Simulation summary

compound	space group	case	method	remark	net magnetic moment [μB per atom]
MoGe2O6(001) surface	C2/c, monoclinic	5.3 Å film	r2SCAN meta-GGA	-	0.00
VCo3Ni4	I4/mmm, tetragonal	-	BEEF-vdW	-	0.62
UN	Fm-3m, cubic	-	HSE06 hybrid DFT	-	0.88
CaIrO3(0001) surface	R-3, rhombohedral	9.7 Å film	DFT (PBEsol)	-	0.20
Mg2Er	P6_3/mmc, hexagonal	-	HSEsol	-	1.14
CoCu4	-	film, in (0001) orientation,, about 10 Å thick ({111} on the underlying cubic axes), with Fe for the outermost Cu	rVV10+SOC	-	1.25
GdHg	Pm-3m, cubic	-	PBEsol+SOC	-	3.69
Y2V2O7(110) surface	C2/m, monoclinic	16.0 Å film	DFT-LDA	-	0.18
Mn3Cu4Ge2(10-10) surface	P-62m, hexagonal	6.0 Å film	r2SCAN meta-GGA	-	1.35
CaNi2O5	Pmmn	(100) surface, 5.4 Å film	r²SCAN+rVV10	-	0.25
FePtCu	Imm2	(110) surface, 8.6 Å film	r2SCAN meta-GGA	-	1.16
Cu2RhTi3	P4/mmm, tetragonal	-	DFT (PBEsol)	-	0.15
MgGdAg	P-62m, hexagonal	-	BEEF-vdW	not the ground state	2.47
VPdTe4	Cm, monoclinic	-	HSE06+D3(BJ)	-	0.18
Fe2CoPt3	-	film, in (010) orientation,, about 11 Å thick ({110} on the underlying tetragonal axes), with Mn for the outermost Fe	HSE06 hybrid DFT	-	1.75
UAg2Tl2Se4(010) surface	C2/m, monoclinic	6.3 Å film	PBEsol+SOC	-	0.04
Mn3Ga2Al2	-	(100) film, about 8 Å thick (on the ordered crystal's own axes), with Tl for the outermost Al	vdW-DF-cx	-	1.17
Fe2Pt	-	(001) film, about 11 Å thick, with Co for the outermost Fe	DFT (PBEsol)	-	1.82
NbCo6Al5(010) surface	Cmmm, orthorhombic	12.2 Å film	vdW-DF2	-	0.02
Ti3Pd2PtIn3	P-62m, hexagonal	-	r²SCAN+SOC	-	0.25
MgNi3	P6_3/mmc, hexagonal	-	PBEsol+SOC	-	0.28
Cr2Pt6B	Fm-3m, cubic	-	optB86b-vdW+SOC	-	0.79
VO2	C2/m, monoclinic	-	GAM	-	0.33
Nb5CrMn4(110) surface	P4/mmm, tetragonal	8.6 Å film	AM05	-	0.45